With GGA-PBE, we obtain for BaSbCl (space group Cc) a shortest nearest-neighbor distance of 2.795 Å.

Calculations on ZnSiN₂ (zinc silicon nitride) (space group R3m) with GLLB-SC yield an electron effective mass of 0.25 m0.

With GGA-PBEsol, we obtain for the (010) surface of HfTiC2 (space group Pmmn) (6.8 Å film) (remark: doubtful: it includes the strain energy of another functional's geometry) a surface formation energy of 2.00 J/m^2.

Calculations on CoPt₂Cu (space group Pmmm) with GGA-PBEsol yield a net spin moment of 0.65 Bohr magnetons per atom.

Calculations on a two-dimensional crystal of rhombohedral bismuth selenide (space group R3̄m) (2-layer slab) with PET-OMAD-S+D3(BJ) (machine-learned potential) yield a cleavage energy Ecl of 0.65 J/m^2.

Calculations on Pb on the Al site (site 2 of 2) in Al₂GaP₃ (space group P3m1) (1 in every 8 substituted) with GGA-PBE (remark: doubtful: the moment doesn't fit the electron count, so bands are partly filled on this k-mesh) yield a total magnetic moment per cell of 0.554 μB and a highest spin magnetic moment among all atomic sites of 0.074 μB.

Calculations on the (100) surface of eta2-AlCu (space group C2/m) (10.8 Å film) with GGA-PBEsol yield a surface formation energy of 1.75 J/m^2.

Calculations on the (001) surface of SnS2 (space group Fd-3m) (10.4 Å film) with PBE+D3 (remark: doubtful: it includes the strain energy of another functional's geometry) yield a surface formation energy of 0.46 J/m^2.

With GGA-PBE, we obtain for the (010) facet of CoCuSi₂ (space group Pmn2₁) (15.6 Å thick film) a work function of 4.71 eV.

With HSE06@PBE, we obtain for KNbS₃ (space group R3m) a theoretical Eg of 1.12 eV.

Calculations on a two-dimensional crystal of ZrPtS₂Se₂ (space group Pm) (2-layer slab) with MS2 yield a theoretical Eg of 0.65 eV.

Calculations on a neutral Ge antisite on the Si site (next to 1 Ge and 3 Sn) in ordered Si₀.₅Ge₀.₃₇₅Sn₀.₁₂₅ (space group P3m1) (32-atom supercell) with LAK yield an average DOS within approximately ±0.4 eV of the Fermi level of 0.045 states/eV per atom.